DFT results

Formula, Space group, Method, Result
Cd3Cu2Y4, "P2/m, no. 10", r²SCAN, magnetization M 0.0 μB per atom
W2Y3Li3O12, "Ia-3d, no. 230", r²SCAN, E_form -3.0 eV/atom